kinetic Monte Carlo on the mean of r2SCAN and BEEF-vdW predicts that oxygen adsorbed on +2%-strained Ru(0001) after dosing 30 L O$_{2}$ at 400 K has an oxygen coverage of 0.67 ML.

kinetic Monte Carlo on the mean of r2SCAN and BEEF-vdW predicts that oxygen on W(110), after 3 L of O2 at 300 K has an oxygen coverage of 0.35 ML.